First-principles data

- BaAg2 in No. 191: PBEsol + Boltzmann transport with electron-phonon scattering (remark: the same calculation in r2SCAN missed its lab check on Hall coefficients for a constant mean free path) weak-field ordinary Hall coefficient at 295 K with the magnetic field along the a axis -5.23 ×10⁻¹⁰ m³/C, low-field ordinary R_H (295 K, H ∥ c) -7.40 ×10⁻¹⁰ m³/C, direction-averaged ordinary low-field Hall coefficient R_H at 295 K (negative for electrons) -5.95 ×10⁻¹⁰ m³/C, phonon-limited μ_H at 295 K (from directional averages) 41 cm2/V·s
- NaCl-type scandium antimonide: RPBE + Boltzmann transport with electron-phonon scattering (remark: the same calculation in r2SCAN missed its lab check on Hall coefficients for a constant mean free path; without dispersion, so weakly bound layers or chains may lie too far apart) normal Hall coefficient at 295 K (low field, negative for n-type conduction) 4.66 ×10⁻¹⁰ m³/C, Hall mobility limited by electron-phonon scattering at T = 295 K 25 cm2/V·s
- Au2PbP2 in Cmcm, r2SCAN structure, axes a < c < b: HSE06 + Boltzmann transport with a constant relaxation time (remark: the same calculation in r2SCAN missed its lab check on Hall coefficients for a constant mean free path) weak-field ordinary Hall coefficient at 295 K with the magnetic field along the a axis 3.76 ×10⁻¹⁰ m³/C, weak-field ordinary Hall coefficient at 295 K with the magnetic field along the b axis -1.18 ×10⁻¹⁰ m³/C, low-field ordinary R_H (295 K, H ∥ c) 0.150 ×10⁻¹⁰ m³/C, direction-averaged ordinary low-field Hall coefficient R_H at 295 K (negative for electrons) 0.909 ×10⁻¹⁰ m³/C
- LaIr3Ge2 in P6/mmm, r2SCAN structure: LAK + Boltzmann transport with a constant mean free path (remark: the same calculation in r2SCAN missed its lab check; so anisotropic that a polycrystal's value can lie far from the mean) weak-field ordinary Hall coefficient at 295 K with the magnetic field along the a axis 2.69 ×10⁻¹⁰ m³/C, low-field ordinary R_H (295 K, H ∥ c) -12.5 ×10⁻¹⁰ m³/C, direction-averaged ordinary low-field Hall coefficient R_H at 295 K (negative for electrons) -2.38 ×10⁻¹⁰ m³/C
- ZrCuGe in No. 62, r2SCAN cell and atomic positions, with c > a > b: HSE06 + Boltzmann transport with a constant relaxation time (remark: the same calculation in r2SCAN missed its lab check on Hall coefficients for a constant mean free path) weak-field ordinary Hall coefficient at 295 K with the magnetic field along the a axis 5.11 ×10⁻¹⁰ m³/C, weak-field ordinary Hall coefficient at 295 K with the magnetic field along the b axis 4.08 ×10⁻¹⁰ m³/C, low-field ordinary R_H (295 K, H ∥ c) 3.27 ×10⁻¹⁰ m³/C, direction-averaged ordinary low-field Hall coefficient R_H at 295 K (negative for electrons) 4.15 ×10⁻¹⁰ m³/C
- HfRhGe in P-62m, r2SCAN structure: HSE06 + Boltzmann transport with a constant relaxation time (remark: the same calculation in r2SCAN missed its lab check on Hall coefficients for a constant mean free path) weak-field ordinary Hall coefficient at 295 K with the magnetic field along the a axis 0.688 ×10⁻¹⁰ m³/C, low-field ordinary R_H (295 K, H ∥ c) 5.44 ×10⁻¹⁰ m³/C, direction-averaged ordinary low-field Hall coefficient R_H at 295 K (negative for electrons) 2.27 ×10⁻¹⁰ m³/C
- Au2InGa2 in No. 194, r2SCAN lattice parameters and atomic positions: LAK + Boltzmann transport with a constant mean free path (remark: the same calculation in r2SCAN missed its lab check) weak-field ordinary Hall coefficient at 295 K with the magnetic field along the a axis 0.599 ×10⁻¹⁰ m³/C, low-field ordinary R_H (295 K, H ∥ c) 0.519 ×10⁻¹⁰ m³/C, direction-averaged ordinary low-field Hall coefficient R_H at 295 K (negative for electrons) 0.572 ×10⁻¹⁰ m³/C
- half-Heusler MgPdSb in F-43m, r2SCAN structure: LAK + Boltzmann transport with a constant mean free path (remark: the same calculation in r2SCAN missed its lab check) normal Hall coefficient at 295 K (low field, negative for n-type conduction) 2.43 ×10⁻¹⁰ m³/C
- Ir2Al9 in P21/c, r2SCAN structure, axes a < b < c: r2SCAN + Boltzmann transport with a constant mean free path (remark: this method missed its lab check; a component's sign depends on the scattering that is assumed) direction-averaged ordinary low-field Hall coefficient R_H at 295 K (negative for electrons) 2.52 ×10⁻¹⁰ m³/C
- PtPb2 in No. 140, r2SCAN lattice parameters and atomic positions: LAK + Boltzmann transport with a constant mean free path (remark: the same calculation in r2SCAN missed its lab check; the mean Hall coefficient's sign depends on the scattering that is assumed) weak-field ordinary Hall coefficient at 295 K with the magnetic field along the a axis 1.00 ×10⁻¹⁰ m³/C, low-field ordinary R_H (295 K, H ∥ c) -0.813 ×10⁻¹⁰ m³/C, direction-averaged ordinary low-field Hall coefficient R_H at 295 K (negative for electrons) 0.399 ×10⁻¹⁰ m³/C
- NiRhP in No. 129, r2SCAN lattice parameters and atomic positions: r2SCAN + SOC + Boltzmann transport with a constant mean free path (remark: the same calculation in r2SCAN missed its lab check; a component's sign depends on the scattering that is assumed) weak-field ordinary Hall coefficient at 295 K with the magnetic field along the a axis -2.50 ×10⁻¹⁰ m³/C, low-field ordinary R_H (295 K, H ∥ c) 1.37 ×10⁻¹⁰ m³/C, direction-averaged ordinary low-field Hall coefficient R_H at 295 K (negative for electrons) -1.21 ×10⁻¹⁰ m³/C
- HgIn in No. 166: RPBE + Boltzmann transport with electron-phonon scattering (remark: the same calculation in r2SCAN missed its lab check on Hall coefficients for a constant mean free path; this method's cell differs greatly from the main one's) weak-field ordinary Hall coefficient at 295 K with the magnetic field along the a axis -2.03 ×10⁻¹⁰ m³/C, low-field ordinary R_H (295 K, H ∥ c) -0.854 ×10⁻¹⁰ m³/C, direction-averaged ordinary low-field Hall coefficient R_H at 295 K (negative for electrons) -1.64 ×10⁻¹⁰ m³/C, phonon-limited μ_H at 295 K (from directional averages) 4.2 cm2/V·s